Computed values

At the HSE06 level, the (010) surface of La2CoMnO6 [P21/c] (8.1 Å film) shows an ionization potential (IP) of 6.20 eV. At the PBEsol level, Ba2CaFe2O9Ru [P-3m1, No. 164] shows a C13 of 97.64 GPa, a C33 of 293.3 GPa, a C44 of 65.61 GPa, an ω_max(Γ) of the simulation cell of 603.0 1/cm, a highest spin magnetic moment among all atomic sites of 2.888 μ_B and a polycrystalline Poisson's ratio ν (Hill average) of 0.289. At the r2SCAN level, the (1 1 0) CoNi2Sn4 surface [C2/m, No. 12] (11.3 Å slab) shows a mean density of states in a window of roughly ±0.2 eV centred on E_F of 0.605 states/eV per atom. At the HSEsol level, AlB3N4 [R3m, No. 160] shows a calculated widest band gap in the vicinity of the Fermi level of 4.221 eV and a calculated gap between the highest occupied and lowest unoccupied levels of 4.221 eV. According to r2SCAN, the (1 1 1) I6PdRb2 surface [Fm-3m, No. 225] (6.4 Å slab) has an average nearest-neighbor distance of 2.944 Å, a distance between the top and bottom atomic planes of the slab of 3.154 Å and a minimum distance between any two atoms of 2.711 Å. According to MS-B86bl, the (1 1 0) In2SbTe surface [P4/mmm, No. 123] (6.1 Å slab) (remark: doubtful: it includes the strain energy of another functional's geometry) has an E_surf of 0.16 J/m^2. At the r2SCAN+rVV10 level, a neutral aluminum vacancy in AlB4N5 [Imm2, No. 44] (50-atom simulation cell) shows a total magnetization of the cell of 1 μ_B and a highest spin magnetic moment among all atomic sites of 0.280 μ_B. At the MS1 level, Cr3Pd [Pm-3n, No. 223] shows a mean density of states in a window of roughly ±0.4 eV centred on E_F of 1.331 states/eV per atom. At the r2SCAN level, carbon-site gallium in BC4CuN4 [P-43m, No. 215] (substituted fraction x = 1/16) shows a total magnetization of the cell of 1 μ_B and a highest spin magnetic moment among all atomic sites of 0.410 μ_B. According to r2SCAN+D4, elpasolite Cs2CuF6K has a calculated widest band gap in the vicinity of the Fermi level of 4.995 eV and a calculated gap between the highest occupied and lowest unoccupied levels of 2.153 eV. At the PBEsol level, the (1 0 0) In3Sn surface [I4/mmm, No. 139] (7.0 Å slab) shows an E_surf of 0.47 J/m^2. According to r2SCAN+rVV10, potassium-site cesium in cubic F6K2Mn (substituted fraction x = 1/8) has an energy of substitution of 0.15 eV. At the r2SCAN level, palladium-site iron (site 1 of 3) in CuPd3Se6 [R3, No. 146] (substituted fraction x = 1/12) shows a mean density of states in a window of roughly ±0.4 eV centred on E_F of 0.460 states/eV per atom. At the BEEF-vdW level, a neutral Y vacancy in Y2NiAl8 [P4/mmm] (33-atom cell) shows a mean density of states in a window of roughly ±0.4 eV centred on E_F of 0.320 states/eV per atom. At the PBEsol level, the (11-20) surface of Co2MoSi3 [R3m] (9.5 Å film) shows an average nearest-neighbor distance of 2.277 Å, a distance between the top and bottom atomic planes of the slab of 7.685 Å and a minimum distance between any two atoms of 2.232 Å. At the r2SCAN+rVV10 level, lead-site strontium (6-fold site) in red lead (O4Pb3) (substituted fraction x = 1/12) (remark: doubtful: the moment doesn't fit the electron count, so bands are partly filled on this k-mesh) shows a total magnetization of the cell of 1.635 μ_B and a highest spin magnetic moment among all atomic sites of 0.141 μ_B. According to PET-OMat-S (machine-learned potential), Fe4NiPd2Pt2 [C2/m, No. 12] has a K_0 of 173 GPa. According to PBEsol, the (101) surface of Zr4AuAs [P4/mcc] (6.3 Å film) has an E_vac − E_F of 3.66 eV. According to HSE06@PBE, LuO8Ta2Y [C2, No. 5] has a calculated widest band gap in the vicinity of the Fermi level of 6.008 eV and a calculated gap between the highest occupied and lowest unoccupied levels of 6.008 eV. According to HSE06, the (100) surface of CdZnSSe [Pmn21] (4.0 Å film) has an average nearest-neighbor distance of 2.345 Å, a distance between the top and bottom atomic planes of the slab of 2.373 Å and a minimum distance between any two atoms of 2.265 Å. At the PBEsol level, Ag8P [I4/mmm, No. 139] shows a frequency of the lowest Γ-point optical mode (negative values denote imaginary frequencies) of 79.26 1/cm. At the HSE06 level, the (1 0 0) ordered In0.5Ga0.25Al0.25Te surface [I-42m, No. 121] (16.6 Å slab) shows an average nearest-neighbor distance of 2.821 Å, a distance between the top and bottom atomic planes of the slab of 15.80 Å and a minimum distance between any two atoms of 2.613 Å. At the PET-OMat-S (machine-learned potential) level, Sc2TeSe [P-6m2] shows an isotropic shear modulus μ (Hill approximation) of 34.25 GPa, a modulus of elasticity (Hill average) of 88.00 GPa, a C11 of 94.08 GPa, a C12 of 34.04 GPa, a C13 of 68.88 GPa and a C33 of 121.7 GPa. At the PBEsol level, the (100) surface of Y4SiGeS2 [I-4m2] (5.6 Å film) shows a mean density of states in a window of roughly ±0.2 eV centred on E_F of 0.155 states/eV per atom. According to PBEsol, TiW6 [R-3m, No. 166] has a mean density of states in a window of roughly ±0.4 eV centred on E_F of 0.461 states/eV per atom. According to MACE-MPA-0+D3(BJ) (machine-learned potential), indium-site tin in ordered InP0.25As0.5Sb0.25 [I-42m, No. 121] (substituted fraction x = 1/16) has an energy of substitution of 0.63 eV. Experimentally, undoped HgO (montroydite, Pnma) has a band gap of 1.9 eV. According to MGGAC, mercury-site cadmium in HgO [P3221, No. 154] (substituted fraction x = 1/12) has a calculated widest band gap in the vicinity of the Fermi level of 1.438 eV and a calculated gap between the highest occupied and lowest unoccupied levels of 1.438 eV. According to PBEsol, Li2RaSe4Sn [I-42m, No. 121] has a hole effective mass (harmonic mean over directions) of 0.725 m₀, an isotropic shear modulus μ (Hill approximation) of 16.20 GPa, a modulus of elasticity (Hill average) of 41.92 GPa, a C11 of 59.78 GPa, a C12 of 29.22 GPa and a C13 of 22.78 GPa. At the r2SCAN+D3(BJ)-ATM level, aluminum-site silicon (site 2 of 4) in ordered Ga0.125Al0.875P [P-42m, No. 111] (substituted fraction x = 1/14) shows an energy of substitution of 1.97 eV. At the HSE06 level, IrMgSc2 [P4/mmm, No. 123] shows a calculated electronic band gap of 0.00 eV. At the HSE06 level, carbon-site nitrogen in C2Sc3 [P-3m1, No. 164] (substituted fraction x = 1/14) shows a mean density of states in a window of roughly ±0.4 eV centred on E_F of 0.257 states/eV per atom. At the HSE06 level, the (1 0 0) CaGeIr2Ti surface [I-4m2, No. 119] (8.1 Å slab) shows an E_vac − E_F of 3.65 eV.